First-principles data

GeMg2N4Sn (Pmn21, no. 31) by HSE06 with spin-orbit coupling where it matters, over all directions -> electron effective mass m* 0.22 mₑ
strontium copper tellurate (I4/m, no. 87) by r2SCAN+rVV10 -> electron effective mass m* 2.03 mₑ
cubic double perovskite strontium aluminum niobate by HSE06 with spin-orbit coupling where it matters, over all directions -> electron effective mass m* 1.15 mₑ
PbGeO3 (R-3) by r2SCAN, without spin-orbit coupling, over all directions -> electron effective mass m* 0.61 mₑ
C6FeN6Sn2 (P-3, no. 147) by r2SCAN+rVV10, without spin-orbit coupling, over all directions -> electron effective mass m* 2.19 mₑ
Ca2O8Sn3 (C2/m, no. 12) by HSE06 with spin-orbit coupling where it matters, over all directions -> electron effective mass m* 0.38 mₑ
cubic barium zirconate by r2SCAN+rVV10 -> electron effective mass m* 0.55 mₑ
CdMg5O6 (C2/m, no. 12) by r2SCAN, without spin-orbit coupling, over all directions -> electron effective mass m* 0.35 mₑ
BaO6W2 (C2/m, no. 12) by HSE06 with spin-orbit coupling where it matters, over all directions -> electron effective mass m* 2.88 mₑ
Ba2SbH (P4/nmm) by r2SCAN+rVV10 -> electron effective mass m* 0.36 mₑ
strontium orthoborate (R-3c, no. 167) by HSE06 with spin-orbit coupling where it matters, over all directions -> electron effective mass m* 0.47 mₑ
Ba3Mg2O14Si4Sr (Cm, no. 8) by r2SCAN+rVV10 -> electron effective mass m* 0.48 mₑ